Computed values

Ir(111)/Pca2_1-Hf₀.₅Zr₀.₅O₂(111)/Ir(111) junction in short circuit, 6 cation planes thick, ordered alloy, fcc Ir strained to fit the film, abrupt single-domain model, polarization counted from cubic fluorite, polarized from bottom to top, with one O vacancy just above cation plane 5 from the bottom (by its place in the cubic fluorite), on a site that is threefold in the bulk, one per 45 Å², neutral cell / r2SCAN+rVV10 (remark: not checked against measurements; the vacancy moved to another sort of site, and these values are for that one) / formation energy of a vacancy with respect to O₂ at 0 K, without correction: 3.39 eV / defect-induced Bader electron gain of the bottom electrode's own atoms: -0.01 / Bader electron transfer from the defect to the top electrode atoms: 0.89
Pt(111)/Pca2_1-Hf₀.₅Zr₀.₅O₂(111)/Pt(111) junction in short circuit, 6 cation planes thick, ordered alloy, fcc Pt strained to fit the film, abrupt single-domain model, polarization counted from cubic fluorite, polarized from bottom to top, with one O vacancy just under cation plane 6 from the bottom (by its place in the cubic fluorite), on a site that is fourfold in the bulk, one per 45 Å², neutral cell / PBEsol on r2SCAN+rVV10 geometries (remark: not checked against measurements; an electrode reconstructed; includes a slide or shear of the stack; includes the electrode's rearranging) / formation energy of a vacancy with respect to O₂ at 0 K, without correction: 4.68 eV